First-principles data

* monoclinic Ag7AuCuSn2 [Cm]: WC (remark: doubtful: it includes the strain energy of another functional's geometry) energy of mixing from Au8CuSn2 and Ag8CuSn2 in the C2/m structure -11.44 meV/atom